First-principles data

According to r²SCAN+rVV10, ZrRh2SnSb2 in P-4m2, #115 has a bulk modulus B of 133 GPa.